tetragonal PdNi6 (space group I4/mmm) was studied in DFT-PBEsol, where its density of electronic states g(E) within roughly 0.4 eV on either side of the Fermi level equals 1.505 states/eV per atom, its spin polarization ratio near the Fermi energy equals -63.60 % and its largest on-site spin moment equals 0.689 Bohr magnetons.
Within DFT-PBEsol, neutral Va_Ga in tetragonal VMnGa (space group I4mm) (relative to the pure elements, supercell of 27 atoms) is found to have a formation energy of 2.49 eV.
A neutral In vacancy (site 5 of 5) in In5Al3PSb7 (space group Pm) (32-atom cell, from the pure elements) was studied in r2SCAN+SOC (remark: doubtful: it includes the strain energy of another functional's geometry), where its formation energy equals 2.41 eV.
A freestanding sheet of orthorhombic WReSe4 (space group Pmmn) (number of layers: 2) was studied in DFT (LDA), where its electron work function equals 4.33 eV.
TiRh5Ga4 (space group P4/mmm) was studied in DFT-PBEsol, where its lowest zone-center optical phonon frequency (negative if imaginary) equals 52.53 1/cm.
Neutral V_Al (next to 4 Al, 4 Nb and 4 Ni) in tetragonal NbMoNi2Al4 (space group P-4m2) (32-atom supercell) was studied in hybrid DFT (HSE06), where its density of electronic states g(E) within roughly 0.4 eV on either side of the Fermi level equals 0.571 states/eV per atom.
Within OFR2, orthorhombic CrRu3Al2 (space group Cmmm) is found to have a heat of formation of -0.45 eV per atom.
Within DFT-PBEsol, a (110)-oriented surface of tetragonal ZrAg2In (space group P4mm) (d_slab = 6.8 Å) is found to have a density of electronic states g(E) within roughly 0.2 eV on either side of the Fermi level of 0.642 states/eV per atom.
Hf substituting for Zr in ZrCu5 (space group P6/mmm) (1 in 6) was studied in optB88-vdW (remark: doubtful: it includes the strain energy of another functional's geometry), where its energy of substitution equals 0.10 eV.
tetragonal YSc2In2N5 (space group I4/mmm) was studied in PET-OMAD-S (machine-learned potential), where its mean atomic volume equals 12.4 Å3/atom.
A (100)-oriented surface of tetragonal Zr4PtGa (space group I422) (d_slab = 13.3 Å) was studied in hybrid DFT (HSE06), where its electron work function equals 3.19 eV.
Pd_Ru in tetragonal Mo2RuAl5 (space group P4/mmm) (substituted fraction x = 1/4) was studied in hybrid DFT (HSE06), where its density of electronic states g(E) within roughly 0.4 eV on either side of the Fermi level equals 0.400 states/eV per atom.
A (010)-oriented surface of monoclinic MgPt2Si2 (space group C2/m) (d_slab = 3.4 Å) was studied in DFT-PBEsol, where its calculated bandgap equals 0.00 eV.
F substituting for C (next to 3 Hf and 3 Zr) in Hf2Zr3C2N3 (space group R3m) (1 in 8) was studied in DFT (r2SCAN), where its density of electronic states g(E) within roughly 0.4 eV on either side of the Fermi level equals 0.276 states/eV per atom.
Within hybrid DFT (HSE06), a (100)-oriented surface of orthorhombic Ag4Al3 (space group Immm) (d_slab = 6.1 Å) (remark: doubtful) is found to have a density of electronic states g(E) within roughly 0.2 eV on either side of the Fermi level of 0.330 states/eV per atom.
A (100)-oriented surface of tetragonal HfRhPtIn (space group I-4m2) (d_slab = 4.2 Å) was studied in HSEsol+SOC (remark: doubtful: it includes the strain energy of another functional's geometry), where its surface formation energy equals 1.89 J m⁻².
Within HISS, a (100)-oriented surface of tetragonal ScFe4P2 (space group P42/mnm) (d_slab = 10.2 Å) (remark: doubtful: it includes the strain energy of another functional's geometry) is found to have a surface formation energy of 1.74 J m⁻².
Within PET-MAD-S 1.6 (machine-learned potential), neutral V_Cd (site 4 of 7) in trigonal Cd7HgS6Te2 (space group P3m1) (relative to the pure elements, supercell of 48 atoms) is found to have a formation energy of 2.04 eV.
Within HSEsol, HfZn3Ga3 (space group R-3m) is found to have a density of electronic states g(E) within roughly 0.4 eV on either side of the Fermi level of 0.228 states/eV per atom, a Hill shear modulus of 54.28 GPa, an E_VRH of 135.5 GPa, a stiffness matrix element C11 of 200.1 GPa, a stiffness matrix element C12 of 58.00 GPa and a stiffness matrix element C13 of 34.17 GPa.
Within DFT (LDA), C substituting for N (site 3 of 3) in In4AlN5 (space group I-4m2) (1 in 25) (remark: doubtful: it includes the strain energy of another functional's geometry) is found to have an energy of substitution of 4.60 eV.
Within DFT (LDA), rhombohedral NaAlSnPbO6 (space group R3) is found to have a mean atomic volume of 11.6 Å3/atom.
Within HISS, a (010)-oriented surface of triclinic RbSbF3Br (space group P-1) (d_slab = 13.6 Å) is found to have an ionization potential of 6.93 eV.
Within r2SCAN+D3(BJ), P substituting for C (next to 3 Ti and 3 W) in Zr2WTi2C5 (space group R3m) (1 in 20) is found to have an energy of substitution of 0.05 eV.
Within DFT (r2SCAN), Ge_Pd in MnP-type palladium monosilicide (substituted fraction x = 1/16) is found to have an energy of substitution of 3.28 eV.